* hydroxylated monoclinic HfO<sub>2</sub>(-111) surface (2.3 terminal OH/nm², 2.3 bridging OH/nm²), F atom (in ClF, which has no bond to the surface; bonded to Cl; accepting an H bond from O) of reacted ClF3 (split into ClF2 (on Hf) and F (on Hf)), coverage = 0.76/nm2: r2SCAN ΔSCF on r2SCAN+rVV10 geometries (remark: not checked against measurements; other products may be lower; less sure, as electrons probably drifted into a level that the hole pulls down) core-level F 1s binding-energy shift (relative to F bonded to Cl in gaseous ClF3, the mean over its unlike such atoms) -2.84 eV, final-state (screening) part of the F 1s shift (relative to F bonded to Cl in gaseous ClF3, the mean over its unlike such atoms) -1.63 eV
* Si(OH)F-Si + HF<sub>2</sub>⁻ reaction in water (Si–Si cleavage, (100)-like edge of the H-capped Si10 cage), 1 M etchant, 3 more waters treated explicitly, associative channel: ωB97M-V/SMD//B3LYP-D4 (remark: this method missed its lab check; the change with temperature is unreliable) Gibbs energy barrier at 80 °C (largest rise from the reactants or any minimum reached first) 38.2 kJ/mol, log10 of the Eyring rate per bond in s⁻¹ (80 °C, 1 mol/L of etchant) 7.2
* Cu<sub>2</sub>MgLa in P6<sub>3</sub>/mmc, cell and coordinates from the r²SCAN meta-GGA: HSE06 + Boltzmann transport with a constant mean free path (remark: not checked against measurements) transverse orbital magnetoresistance Δρ/ρ (averaged over three axes, with field times mean free path at 100 T nm) 1.2 %, transverse orbital magnetoresistance Δρ/ρ (averaged over three axes, with field times mean free path at 1000 T nm) 31 %, longitudinal orbital magnetoresistance Δρ/ρ (averaged over three axes, with field times mean free path at 100 T nm) 0.51 %, longitudinal orbital magnetoresistance Δρ/ρ (averaged over three axes, with field times mean free path at 1000 T nm) 12 %
* one additional O atom incorporated in an amorphous Ta<sub>75</sub>Si<sub>25</sub> matrix, in one cell, at the highest saddle of the easiest endless path, with nearby atoms Ta 2.02, Ta 2.10, Ta 2.19, Ta 2.57 Å away, without zero-point energy: RPBE on rescaled r2SCAN geometries (remark: not checked against measurements; for H in metallic glasses such barriers are mostly above the measured ones; a learned potential made the glass) activation energy of permeation (per atom, from triplet O2 gas) -1.69 eV, activation energy of diffusion 1.66 eV
* clean ruthenium (0001) surface, reaction Mo(MeCp)(CO)2(NO) → Mo(MeCp)(CO)2* + NO* (Mo(MeCp)(CO)2(NO) = dicarbonyl(methylcyclopentadienyl)(nitrosyl)molybdenum), supercell area 1.01 nm², p<sub>gas</sub> = 10 Pa: transition-state theory on optB88-vdW//r2SCAN+rVV10 (remark: r2SCAN+rVV10 missed its lab check on sticking probabilities; the product can fall back, so it assumes a further step that takes 1 s; with estimated vibrations) log10 of the net rate per site in s⁻¹, ignoring competing reactions (150 °C) -3.6, log10 of the net rate per site in s⁻¹, ignoring competing reactions (250 °C) -2.6, log10 of the net rate per site in s⁻¹, ignoring competing reactions (350 °C) -1.9, log10 of the net rate per site in s⁻¹, ignoring competing reactions (450 °C) -1.4
* GaMe3 adsorbed on bare hexagonal La2O3(0001), adsorbed as the whole molecule, 0.83 per square nanometre: r2SCAN+rVV10 net Bader charge on the adsorbate -0.11 e, vacuum level shift on adsorption 0.30 eV
* Σ13 (431)[-111] symmetric tilt grain boundary in CsCl-type NiAl: r²SCAN shortest Al-Al distance 2.62 Å, shortest Al-Ni distance 2.31 Å, shortest Ni-Ni distance 2.50 Å
* the aqueous cleavage of the Ge-O bond of GeH2(SiH3)-OH (a cluster model of SiGe) by acid hydrolysis with H3O⁺, 3 further explicit waters, etchant at 1 mol/L, associative path: ωB97M-V/C-PCM//B3LYP-D4 (remark: this method missed its lab check) Gibbs energy barrier at 25 °C (largest rise from the reactants or any minimum reached first) 32.3 kJ/mol, log10 of the Eyring rate per bond in s⁻¹ (25 °C, 1 mol/L of etchant) 7.1
* insertion channel of the gas-phase SiH<sub>2</sub> + MoOCl<sub>3</sub> reaction leading to MoO(SiH<sub>2</sub>Cl)Cl<sub>2</sub>: ωB97X-D3(BJ) Hirshfeld charge on the Mo in the product 0.64 e, Hirshfeld charge on the Si in the product 0.20 e
* AlCl3 adsorption complex on OH-covered amorphous SiO2, with 4.1 OH groups/nm², coverage 0.69 per nm², intact: rev-vdW-DF2//r2SCAN+rVV10 (remark: the same calculation in r2SCAN+rVV10 missed its lab check; one small patch, and a learned potential made the glass; the surface is metastable, as it has a lower form) adsorption energy (against half a free Al2Cl6 molecule) -1.02 eV
* reaction CoCp2(g) → Co(s) + 15/2 C(s) + 5/2 CH4(g): optB88-vdW//rev-vdW-DF2 (remark: this method missed its lab check, putting depositions too far uphill) electronic reaction energy -5.14 eV, reaction free energy with each gas at 1 bar (200 °C) -5.79 eV, reaction free energy with each gas at 1 bar (300 °C) -5.92 eV, reaction free energy with each gas at 1 bar (400 °C) -6.04 eV
* Mg substituting for Al at the 180° domain wall on (10-10) in wurtzite AlN, zigzag IDB*, +4% biaxial strain perpendicular to c, q = -1, 94 Å² of wall per defect, moving wall constrained to stay flat: LDA on r2SCAN+rVV10 geometries (remark: not checked against measurements; uncorrected for its images' field, which can attract the wall) barrier for the wall to step through the defect (easier direction) 1.664 eV, barrier for the wall to step through the defect (harder direction) 1.871 eV, highest overall climb for the wall to pass the defect (easier direction) 1.969 eV, highest overall climb for the wall to pass the defect (harder direction) 1.982 eV
* non-crystalline In–Ga–Zn oxide with [In]:[Ga]:[Zn] = 1:1:2, O atom (bonded to 1 In, 1 Ga and 2 Zn; 3.04 Å from the defect) at an O vacancy (charge +2; the missing O was bonded to 1 In and 2 Ga; nearest metals In at 2.2 Å, Ga at 3.0 Å, Ga at 3.0 Å, Zn at 3.1 Å and Ga at 3.4 Å): r²SCAN (remark: such values missed their lab check; a learned potential made the glass) quadrupole coupling C_Q of ¹⁷O 3.55 MHz, field-gradient asymmetry η 0.60
* OsZrSi in Pnma, r2SCAN-optimized geometry with lattice parameters b < a < c: r²SCAN (remark: it has a gap, or nearly one, in some functional, so may be no metal) ballistic conductance per area (across the (111) plane) 0.0547 ×10¹⁵ S/m²
* an O vacancy in amorphous In-Ga-Zn oxide (In:Ga:Zn = 5:1:6), 27 sampled sites that can trap electrons, Fermi level at the conduction band minimum: HSE06 (remark: a learned potential made the glass; not checked against measurements) share of sites whose stable charge is +2 78 %, share of sites whose stable charge is 0 22 %
* reaction SrBr<sub>2</sub>(g) → SrBr(g) + Br(g): PBE0-D3(BJ)//ωB97X-D3(BJ) (remark: not checked against measurements) bond dissociation energy at 0 K 4.24 eV
* the aqueous oxidation of the Si-Si bond of Si(AsH2)(SiH3)(OH)-SiH3 (a cluster model of silicon with arsenic) by H2O2, 3 further explicit waters, etchant at 1 mol/L, multistep oxidation: ωB97M-V/C-PCM//B3LYP-D4 (remark: this method missed its lab check) Gibbs energy barrier at 25 °C (largest rise from the reactants or any minimum reached first) 110.6 kJ/mol, log10 of the Eyring rate per bond in s⁻¹ (25 °C, 1 mol/L of etchant) -6.6
* amorphous In-Zn-O with In:Zn = 1:3, O atom (bonded to 1 In and 3 Zn; 3.59 Å from the defect) at interstitial H (charge -1; as H on metal; nearest metals Zn at 1.7 Å, Zn at 1.7 Å, Zn at 2.6 Å, In at 3.0 Å and Zn at 3.1 Å): r²SCAN (remark: not checked against measurements; a learned potential made the glass; usually not the lowest form at this charge; includes a lasting rearrangement of the glass; without the cell's charged background, about 0.2 eV higher per unit of positive charge; with the core hole its sign may differ) initial-state O 1s binding-energy shift (relative to its element's mean in the defect-free film) -0.37 eV, initial-state O 1s binding-energy shift (relative to the same atom without the defect) -0.35 eV
* β-Si3N4(0001) with 6.0 NH2 and 6.0 NH per nm², band of the rock of NH2 bonded to Si (the 2nd highest in wavenumber of 3 such; one mode per cell) at the reacting site after the step N-H* + Hf(NMe2)4 → N-Hf(NMe2)3* + HNMe2, 1.5 nm² cell: PBEsol (remark: such values missed their lab check in r2SCAN+rVV10; the product may have lower forms; less sure, as it couples to atoms that were held) harmonic wavenumber 827 cm-1
* bare Ag(111), ordered monolayer of the thiol C4H10S (R-SH → RS* + ½ H2, R = butyl), 4.63 molecules per nm², 1 per cell: r2SCAN+rVV10 on rev-vdW-DF2 geometries (remark: not checked against measurements) work function of the uncoated surface 4.53 eV
* dissociation of SiHCl<sub>2</sub>* into SiHCl* and Cl* on the Si-terminated HfSi(210) surface (lattice parameters b < c < a): rev-vdW-DF2 Cl-Si distance in the transition state (breaking bond) 2.78 Å, magnitude of the transition state's imaginary frequency (rigid slab) 142 cm-1, net Bader charge on the adsorbate in the transition state -0.92 e, zero-point correction to the forward barrier -0.02 eV
* the reaction Si3H8* → SiH3SiHSiH3* + H* on Si-terminated hexagonal MoSi2(10-11): optB88-vdW//rev-vdW-DF2 (remark: not checked against measurements) reaction energy (each species adsorbed separately) -1.01 eV
* bixbyite In2O3 in Ia-3, Mn migration by the interstitial mechanism, path: the lowest for long-range travel, charge +2: r²SCAN (remark: not checked against measurements) migration barrier 0.72 eV, migration volume (positive if pressure raises the barrier) 5.7 Å³
* the aqueous cleavage of the Si-C bond of Si(OH)3-CH2SiH3 (a cluster model of SiC or SiCO) by HF2⁻, 2 further explicit waters, etchant at 1 mol/L, associative path: PBE0-D3(BJ)/SMD//B3LYP-D4 (remark: this method missed its lab check) Gibbs energy of the reactant complex relative to the separated reactants (25 °C) 3.5 kJ/mol, Gibbs energy of the first transition state relative to the separated reactants (Si-F forms, 25 °C) 59.1 kJ/mol, Gibbs energy of the intermediate relative to the separated reactants (adduct, 25 °C) 38.0 kJ/mol, Gibbs energy of the second transition state relative to the separated reactants (Si-C breaks and H transfer, 25 °C) 145.5 kJ/mol, Gibbs energy of the product complex relative to the separated reactants (25 °C) -77.6 kJ/mol